At the r2SCAN+rVV10 level, a W atom (in Cl3OW; bonded to O and 3 Cl, and to 2 Ru and Al of the surface) of reacted WOCl4 (split into Cl3OW (on Al and Ru) and Cl (on Al and Ru)) on bare RuAl(110) surface (coverage 1.00 per nm²) (remark: other products may be lower) shows a bond length W-O of 1.77 Å, a shortest bond length W-Cl of 2.29 Å, a longest bond length W-Cl of 2.87 Å, a shortest bond length W-Ru (to the surface) of 2.41 Å, a longest bond length W-Ru (to the surface) of 2.60 Å and a bond length W-Al (to the surface) of 3.20 Å. At the r2SCAN+rVV10 level, a W atom (in Cl3HOW; bonded to O and 3 Cl, and to 2 O of the surface) of the adsorbed product of the step O-WCl4* + H2O → O-WCl3(OH)* + HCl (earlier: WCl5 binds at O-H and loses Cl as HCl) on OH-terminated α-cristobalite SiO2(101) bearing 4.9 single Si–OH groups per square nanometer (coverage 0.61 per nm²) (remark: the product may have lower forms) shows a bond length W-O of 1.85 Å, a shortest bond length W-Cl of 2.26 Å, a longest bond length W-Cl of 2.43 Å, a shortest bond length W-O (to the surface) of 1.87 Å, a longest bond length W-O (to the surface) of 2.30 Å and a height above the adsorbate-free surface's top heavy atom of 1.2 Å.